DFT results

Crystal & Space group & System & Theory & Remark & Highest optical phonon frequency at Γ [1/cm] \\
\hline
VMoF$_{6}$ & #148 & under uniaxial strain of +0.75% in the [11$\bar{2}$0] direction & r²SCAN & without LO-TO splitting & 528 \\
V$_{2}$MoCr & #216 & (001) in-plane biaxial strain of +3% & PET-OMat-S (machine-learned potential) & without LO-TO splitting & 289 \\
Mg$_{5}$ZnO$_{6}$ & #164 & - & GGA-PBEsol & without LO-TO splitting & 676 \\
Y$_{2}$O$_{2}$Se & #164 & - & r²SCAN & without LO-TO splitting & 465 \\
CdZnSeTe & #156 & (0001) in-plane biaxial strain of -1.5% & Stillinger-Weber (force field) & without LO-TO splitting & 312 \\
TiSi2Se6 & P-31m & - & MACE-MPA-0 (machine-learned potential) & without LO-TO splitting & 261 \\
alpha-WO$_{3}$ & #129 & strained +3% in shear between [001] and [110] & r²SCAN & without LO-TO splitting & 1055 \\
InSbS$_{3}$ & #36 & - & r²SCAN+D3(BJ) & without LO-TO splitting & 319 \\
MnFeB$_{2}$ & #38 & (001) in-plane biaxial strain of +3% & GGA-PBEsol & without LO-TO splitting & 709 \\
NbVW & #156 & - & GGA-PBEsol & without LO-TO splitting & 237 \\
LaCu2Zn2 & I4/mmm & +3% biaxial strain in the (110) plane, other dimensions held & r²SCAN & without LO-TO splitting & 156 \\
B2AsN & P-4m2 & - & SG4 & without LO-TO splitting & 833 \\
InGa$_{3}$As$_{3}$N & #6 & under uniaxial strain of +2.4% in the [001] direction & PET-MAD-S 1.6 (machine-learned potential) & without LO-TO splitting & 533 \\
Co2HfGa & P4/mmm & +3% biaxial strain in the (001) plane & HSE & doubtful: the cells may be in different spin or electronic states, so their differences needn't come from the stated change; without LO-TO splitting & 245 \\
Fe2BC & Amm2 & - & r²SCAN & without LO-TO splitting & 905 \\
CaMgIn & #129 & - & GGA-PBEsol & without LO-TO splitting & 238 \\